DFT results

Within HSE06 hybrid DFT, Ti<sub>4</sub>MoWC<sub>4</sub> (Pm) is found to have a volume of 11.4 Å³/atom.
Within WC, Cd<sub>4</sub>SSe<sub>2</sub>Te (P-4m2) (at 2 gigapascals) is found to have a volume of 28.1 Å³/atom.
Within r2SCAN meta-GGA, Ga3AsSb2 (Pmm2) is found to have a volume of 26.7 Å³/atom.
La<sub>4</sub>Ag<sub>3</sub>Zn (P4/mmm) (at 2 gigapascals) was studied in r2SCAN meta-GGA, where its volume equals 26.5 Å³/atom.
InGaS<sub>2</sub> (C2) was studied in DFT (PBEsol), where its volume equals 25.9 Å³/atom.
Within PBEsol+U, ZnCdO<sub>2</sub> (P4/mmm) (uniaxially strained by +1.2% along [001]) is found to have a volume of 11.3 Å³/atom.
MgLu<sub>2</sub>CoO<sub>6</sub> (R-3) was studied in r2SCAN meta-GGA, where its volume equals 10.5 Å³/atom.
Ca<sub>2</sub>PtPd (P4/mmm) was studied in SCAN, where its volume equals 20.7 Å³/atom.